{"formula": "amorphous 3:1:1 indium-gallium-zinc oxide", "case": "O atom (bonded to 2 In and 1 Ga; 3.18 Å from the defect) at interstitial H (charge +1; as a hydroxyl; nearest metals Zn at 2.2 Å, In at 2.4 Å, In at 2.6 Å, Ga at 2.6 Å and In at 2.9 Å)", "xc": "HSE06 on r2SCAN geometries", "remark": "such values missed their lab check; a learned potential made the glass", "quadrupole coupling C_Q of ¹⁷O [MHz]": 6.00}
{"formula": "bare GaN(101̄0) surface", "case": "surface N atom (bonded to 3 Ga, and to Al of the adsorbate; 0.1 Å above the adsorbate-free surface's top heavy atom) beside reacted AlMe2(OiPr) (split into C4H10AlO (on Ga and N) and CH3 (on Ga)), coverage = 1.01/nm2", "xc": "r2SCAN on r2SCAN+rVV10 geometries", "remark": "other products may be lower", "Bader charge of N (ground state) [e]": -1.70, "Bader charge of N (with the core hole, counting its charge) [e]": -1.40}
{"formula": "ZB InP", "case": "Mn atom occupying an In lattice site (Mn_In), charge -1, spin 5/2, about Td symmetry, nucleus: Mn with 4 P at 2.48 Å, part of the defect and with the most spin", "xc": "DFT-HSE06", "net spin on the atom (in its Voronoi cell) [electrons]": 4.696, "net s spin on the atom (in its PAW sphere) [electrons]": 0.037, "net p spin on the atom (in its PAW sphere) [electrons]": 0.058, "net d spin on the atom (in its PAW sphere) [electrons]": 4.305}
{"formula": "elementary step CF₂C(O)CC(CF₃)O* + * → CF₃C(O)CC(CF)O* + F* on Rh(100)", "xc": "rev-vdW-DF2", "C-F distance in the transition state (breaking bond) [Å]": 1.91, "magnitude of the transition state's imaginary frequency (rigid slab) [cm-1]": 232, "net Bader charge on the adsorbate in the transition state [e]": -1.25, "zero-point correction to the forward barrier [eV]": -0.04}